Formula & Case & Method & Remark & ΔE_ads relative to the clean surface (positive = weaker adsorption) [eV] \\
\hline
additional O adatom on Ru(0001) already carrying 10.1 O atoms/nm² & slab area 1.59 × 10⁻¹⁴ cm² per cell & optB88-vdW//rev-vdW-DF2 & the same calculation in rev-vdW-DF2 missed its lab check on clean surfaces; the clean surface's cell may differ in width & 0.81 \\
Mo(PhEt)2 adsorbed on Mo(110) precovered with 9.1 O per nm² & 1.75 nm² cell, PhEt: ethylbenzene & r²SCAN+rVV10//rev-vdW-DF2 & the same calculation in rev-vdW-DF2 missed its lab check on clean surfaces; includes a transfer of charge that depends on the cell, and is probably overstated; it binds differently on the clean surface & 0.47 \\
atomic O coadsorbed with Cp on Rh(111) (Cp preadsorbed at 1.3 per nm²) & slab area 1.57 × 10⁻¹⁴ cm² per cell & rev-vdW-DF2 & this method missed its lab check on clean surfaces; the clean surface's cell may differ in width & -0.01 \\
CH2CH(ads) on C-precovered Ir(111) with an C areal density of 3.9 × 10^14 cm⁻² & slab area 1.03 × 10⁻¹⁴ cm² per cell & optB88-vdW//rev-vdW-DF2 & the same calculation in rev-vdW-DF2 missed its lab check on clean surfaces; an adsorbed state may be short-lived; the search may have missed a lower arrangement of the layer & 0.37 \\